Q: What does CCSD(T)//ωB97X-D3(BJ) give for the gas-phase EI fragmentation CHF2CHF2 + e⁻ → [CHF2CHF]⁺ + F + 2e⁻ (parent molecule: 1,1,2,2-tetrafluoroethane)?
A: The thermochemical threshold energy at 0 K is 14.35 eV.

Q: What does ωB97M-V//ωB97X-D3(BJ) give for the gas-phase dissociative electron attachment e⁻ + Ge(OH)(acac) → Ge(acac)⁻ + OH (acac: acetylacetonato) (remark: not checked against measurements; a ground state's spin is unsure)?
A: The thermochemical threshold energy at 0 K is 3.85 eV.

Task: estimate the B2GP-PLYP-D3(BJ)//ωB97X-D3(BJ) result for the gas-phase ion-pair formation e⁻ + Ni(NMe2)2 → Ni(NMe2)⁺ + NMe2⁻ + e⁻ (remark: not checked against measurements; a ground state's spin is unsure).
Answer: thermochemical threshold energy at 0 K 8.71 eV

Q: What does B2GP-PLYP-D3(BJ)//ωB97X-D3(BJ) give for the gas-phase dissociative ionization e⁻ + NiCl2(py) → NiCl2 + pyridine⁺ + 2 e⁻ (py: pyridine) (remark: not checked against measurements)?
A: The thermochemical threshold energy at 0 K is 10.63 eV.

Task: estimate the B2GP-PLYP-D3(BJ)//ωB97X-D3(BJ) result for the electron-induced heterolytic cleavage SeOBr2 → SeOBr⁺ + Br⁻ in the gas phase (remark: not checked against measurements).
Answer: thermochemical threshold energy at 0 K 7.68 eV

Q: What does PBE0-D3(BJ)//ωB97X-D3(BJ) give for the gas-phase dissociative ionization e⁻ + OsMe3 → OsMe2⁺ + CH3 + 2 e⁻ (remark: not checked against measurements)?
A: The thermochemical threshold energy at 0 K is 10.08 eV.

Task: estimate the r2SCAN-D4//ωB97X-D3(BJ) result for the gas-phase EI fragmentation YBr2(NH2) + e⁻ → [YBr(NH2)]⁺ + Br + 2e⁻ (remark: not checked against measurements).
Answer: thermochemical threshold energy at 0 K 10.72 eV

Q: What does ωB97M-V//ωB97X-D3(BJ) give for the gas-phase dissociative ionization e⁻ + GeH3(NMe2) → GeH2(NMe2)⁺ + H + 2 e⁻ (remark: not checked against measurements)?
A: The thermochemical threshold energy at 0 K is 9.78 eV.

Q: What does ωB97M-V//ωB97X-D3(BJ) give for Cl⁺ fragment ion production via e⁻ + MnO3Cl → MnO3 + Cl⁺ + 2e⁻ in the gas phase (remark: not checked against measurements; unsure, as CCSD(T) disagrees; the double hybrid and the other functionals disagree)?
A: The thermochemical threshold energy at 0 K is 15.10 eV.

Task: estimate the PBE0-D3(BJ)//ωB97X-D3(BJ) result for Br⁺ fragment ion production via e⁻ + SiBr4 → SiBr3 + Br⁺ + 2e⁻ in the gas phase (remark: not checked against measurements).
Answer: thermochemical threshold energy at 0 K 15.43 eV

Task: estimate the r2SCAN-D4//ωB97X-D3(BJ) result for the gas-phase dissociative ionization e⁻ + Hf(NMe2)3(OMe) → Hf(NMe2)3 + OCH3⁺ (rearranged) + 2 e⁻ (remark: not checked against measurements).
Answer: thermochemical threshold energy at 0 K 12.48 eV

Q: What does ωB97M-V//ωB97X-D3(BJ) give for the gas-phase dissociative ionization e⁻ + Cu(acac)(C2H4) → Cu(acac)⁺ + C2H4 + 2 e⁻ (acac: acetylacetonato) (remark: not checked against measurements; the double hybrid and the other functionals disagree)?
A: The thermochemical threshold energy at 0 K is 9.23 eV.

Q: What does CCSD(T)//ωB97X-D3(BJ) give for the gas-phase dissociative electron attachment e⁻ + TaO(OMe)2 → Ta(OMe)2 + O⁻ (remark: not checked against measurements; a ground state's spin is unsure)?
A: The thermochemical threshold energy at 0 K is 6.30 eV.

Task: estimate the B2GP-PLYP-D3(BJ)//ωB97X-D3(BJ) result for the gas-phase dissociative ionization e⁻ + SbCl2(OMe) → SbCl(OMe) + Cl⁺ + 2 e⁻ (remark: not checked against measurements).
Answer: thermochemical threshold energy at 0 K 16.41 eV

Q: What does r2SCAN-D4//ωB97X-D3(BJ) give for the gas-phase ion-pair formation e⁻ + TeH(SMe) → TeH⁻ + SMe⁺ + e⁻ (remark: not checked against measurements)?
A: The thermochemical threshold energy at 0 K is 9.10 eV.

Q: What does PBE0-D3(BJ)//ωB97X-D3(BJ) give for the gas-phase dipolar dissociation ZnCl(OSiH3) + e⁻ → ZnCl⁻ + SiH3O⁺ (rearranged) + e⁻ (remark: not checked against measurements)?
A: The thermochemical threshold energy at 0 K is 8.40 eV.

Task: estimate the ωB97M-V//ωB97X-D3(BJ) result for dissociative electron attachment to gas-phase MnO(OH) yielding O⁻ and Mn(OH) (remark: not checked against measurements; spin-contaminated).
Answer: thermochemical threshold energy at 0 K 2.68 eV

Q: What does CCSD(T)//ωB97X-D3(BJ) give for dissociative electron attachment to gas-phase InFI yielding F⁻ and InI (remark: not checked against measurements)?
A: The thermochemical threshold energy at 0 K is -0.49 eV.

Q: What does r2SCAN-D4//ωB97X-D3(BJ) give for the gas-phase dissociative electron attachment e⁻ + MgCp(NHMe) → Mg(NHMe)⁻ + Cp (remark: not checked against measurements)?
A: The thermochemical threshold energy at 0 K is 2.44 eV.

Q: What does PBE0-D3(BJ)//ωB97X-D3(BJ) give for the gas-phase dissociative ionization e⁻ + HfCl2(OEt) → HfCl2 + OEt⁺ (rearranged) + 2 e⁻ (remark: not checked against measurements)?
A: The thermochemical threshold energy at 0 K is 11.58 eV.

Q: What does B2GP-PLYP-D3(BJ)//ωB97X-D3(BJ) give for Cl⁺ fragment ion production via e⁻ + WCl2Br2 → WClBr2 + Cl⁺ + 2e⁻ in the gas phase (remark: not checked against measurements)?
A: The thermochemical threshold energy at 0 K is 16.86 eV.

Task: estimate the ωB97M-V//ωB97X-D3(BJ) result for the gas-phase dissociative ionization e⁻ + Mg(iPr)Cl → MgCl⁺ + iPr + 2 e⁻ (remark: not checked against measurements).
Answer: thermochemical threshold energy at 0 K 9.87 eV

Q: What does ωB97M-V//ωB97X-D3(BJ) give for the gas-phase dissociative ionization e⁻ + ScCl3(OMe2) → ScCl3 + Me2O⁺ + 2 e⁻ (remark: not checked against measurements)?
A: The thermochemical threshold energy at 0 K is 11.23 eV.

Task: estimate the CCSD(T)//ωB97X-D3(BJ) result for the gas-phase ion-pair formation e⁻ + ZnMe(OMe) → ZnMe⁺ + OCH3⁻ + e⁻ (remark: not checked against measurements).
Answer: thermochemical threshold energy at 0 K 9.59 eV